* chalcopyrite cadmium silicon arsenide: r2SCANh magnetic moment 0.00 μB per atom
* layered perovskite MoSr₂O₄ (No. 139): DFT (r2SCAN) magnetic moment 0.00 μB per atom
* orthorhombic niobium oxytrifluoride (No. 19): r2SCAN+D4 magnetic moment 0.00 μB per atom
* defect chalcopyrite Al₂CdTe₄: HSE06+D3 magnetic moment 0.00 μB per atom
* orthorhombic Ir₃La₄Ge (No. 25): DFT (r2SCAN) magnetic moment 0.00 μB per atom
* orthorhombic IrMoSi (No. 62): DFT (r2SCAN) magnetic moment 0.00 μB per atom
* monoclinic V₄SnO₁₂ (No. 15): r2SCAN+rVV10 magnetic moment 0.00 μB per atom
* InNaGe₂O₆ pyroxene: r2SCAN+rVV10 magnetic moment 0.00 μB per atom
* ScRh3B (Pm-3m): DFT (r2SCAN) magnetic moment 0.00 μB per atom
* Ca3PbTi4O12 (Pm): hybrid DFT (HSE06) magnetic moment 0.00 μB per atom
* monoclinic V₂EuK₃O₈ (No. 11): DFT (r2SCAN) (remark: the magnetic order is undecided) magnetic moment 0.43 μB per atom
* orthorhombic Y₇HoO₁₂ (No. 24): DFT (r2SCAN) (remark: 4f moments left out) magnetic moment 0.00 μB per atom